Calculated properties

Calculations on the (103) facet of Ac3 P2 S1 (Immm, No. 71) with r2SCAN meta-GGA yield a surface energy per unit area of 0.65 J/m2.
With r2SCAN meta-GGA, we obtain for the (010) facet of Ga3 N3 O1 Zn1 (P1, No. 1) a surface energy per unit area of 1.43 J/m2.
Calculations on the (111) facet of Al1 Cd1 In1 O4 (Cmcm, No. 63) with r2SCAN meta-GGA (remark: perhaps lowered by a distortion) yield a surface energy per unit area of 1.22 J/m2.
Calculations on the (111) facet of La2 O4 Sr1 (Fd$\bar{3}$m, No. 227) with r2SCAN meta-GGA yield a surface energy per unit area of 1.04 J/m2.
Calculations on the (42$\bar{1}$) facet of Ag4 In3 O32 Sb1 Se8 (C2/m, No. 12) with r2SCAN meta-GGA yield a surface energy per unit area of 0.36 J/m2.
Calculations on the (101) facet of Mg24 Ni3 O32 Sr1 Zn4 (I4/mmm, No. 139) with r2SCAN+U yield a surface energy per unit area of 1.41 J/m2.
Calculations on the (100) facet of As4 Cd1 Sn2 Zn1 (I$\bar{4}$, No. 82) with r2SCAN meta-GGA yield a surface energy per unit area of 0.79 J/m2.
Calculations on the (101) facet of As1 Cr1 Fe1 O3 Sr2 (P4/nmm, No. 129) with r2SCAN meta-GGA yield a surface energy per unit area of 1.07 J/m2.